Computed values

We ran SevenNet-l3i5 (machine-learned potential) on In2NaBr3 (space group No. 12) (C2 configuration, 50% heteroatomic pairs) and found that its ΔE_f is -1.0 eV/atom.
We ran vdW-DF-cx on MgRuAl (space group Amm2) and found that its ΔE_f is -0.2 eV/atom.
When Al6BP7 (space group No. 160) is calculated with mBEEF (remark: doubtful: it includes the strain energy of another functional's geometry), the ΔE_f is -0.6 eV/atom.
We ran rSCAN on TiFeAs (space group No. 189) (remark: doubtful: it relaxed to a cell whose proportions differ from the given one's by over 8%) and found that its ΔE_f is -0.3 eV/atom.